| formula | symmetry | system | theory | calculated E_gap [eV] |
|---|---|---|---|---|
| monoclinic MnHf2Se3S3 | Cm | lattice parameters set to Ti2MnSe3S3 values | hybrid DFT (HSE06) | 0.0 |
| rhombohedral CdSiN2 | R-3m | - | optPBE-vdW | 0.0 |